Calculated properties

When the band of the bend of OH bonded to Si (mixed with the motion of the slab's own bonds; Si-O stretch of OH bonded to Si; 8 modes per cell) on α-cristobalite SiO2(101) with 4.9 single silanols per nm² (1.6 nm² cell) is calculated with DFT-PBEsol (remark: not checked against measurements; rough, from few k-points), the sum of the two in-plane components of the infrared intensity per cell is 540 km/mol.

When the band of the rock of CH2 bonded to C and N (mixed with the rock of CH3 bonded to C; 4 modes per cell) at the reacting site after the step Hf(NEtMe)4 → Hf(NEtMe)3* + NEtMe* on clean p(2×2)-reconstructed Si(100) surface with asymmetric dimers (in-plane cell area of 1.2 nm²) is calculated with r2SCAN+rVV10 (remark: not checked against measurements; this method's intensities are noisy on Si and Ge, and weak ones by twofold or more; the product may have lower forms), the infrared band strength per cell for out-of-plane polarisation is 2.7 km/mol.

When the band of the symmetric N-H stretch of hydrogen-bonded NH2 bonded to Si (one mode per cell) at the reacting site after the step N-H* + MoF6 → N-MoF5* + HF on β-Si3N4(0001) (NH2: 6.0 nm⁻², NH: 6.0 nm⁻²) (in-plane cell area of 1.5 nm²) is calculated with DFT-PBEsol (remark: not checked against measurements; the product may have lower forms; rough, from few k-points), the sum of the two in-plane components of the infrared intensity per cell is 330 km/mol.

We ran rev-vdW-DF2 on the band of the rock of CH3 bonded to N (the higher in wavenumber of 2 such; 3 modes per cell) at the reacting site after the step O-H* + Hf(NEtMe)4 → O-Hf(NEtMe)3* + HNEtMe on OH/H-terminated Ge(100)-(2×1) (one of each per dimer, all OH on the same side of the dimer row) (in-plane cell area of 1.3 nm²) (remark: not checked against measurements; the product may have lower forms) and found that its infrared band strength per cell for out-of-plane polarisation is 7.8 km/mol.

We ran DFT-PBEsol on the band of the torsion of OH bonded to Hf (mixed with the bend of OH bonded to two Hf; the higher in wavenumber of 2 such; one mode per cell) on amorphous HfO2 with 6.7 OH/nm² (in-plane cell area of 1.2 nm²) (remark: not checked against measurements; one small patch, and a learned potential made the glass; rough, from few k-points) and found that its sum of the two in-plane components of the infrared intensity per cell is 160 km/mol.

We ran r2SCAN+rVV10 on the band of the bend of OH bonded to two Al (the highest in wavenumber of 3 such; one mode per cell) at the reacting site after the step O-H* + SiMe3Cl → O-SiMe3* + HCl on OH-terminated α-Al2O3(0001) with 15.3 bridging OH nm⁻² (in-plane cell area of 1.4 nm²) (remark: not checked against measurements; the product may have lower forms) and found that its infrared band strength per cell for out-of-plane polarisation is 7.7 km/mol.